formula	space group	case	theory	remark	result
Sc<sub>2</sub>FeBiO<sub>6</sub>	R3, no. 146	-	MACE-MPA-0 (machine-learned potential)	-	min. optical phonon freq. at Γ (imag. as negative) 113.5 cm⁻¹
Cs<sub>2</sub>AgGaCl<sub>6</sub>	P-3m1, no. 164	under uniaxial strain of +2.4% in the [0001] direction, other dimensions fixed	PBE	without LO-TO splitting	top zone-centre optical mode 253 cm⁻¹
In4GaP5	Imm2	-1.5% uniaxial strain along [001]	PET-OMat-S (machine-learned potential)	-	cell volume per atom 25.1 Å³/atom
MnTe	P6<sub>3</sub>/mmc, no. 194	under +2.25% shear between [0001] and [1-100]	PBEsol	-	mean nearest-neighbour distance 2.756 Å; min. Mn–1NN distance 2.753 Å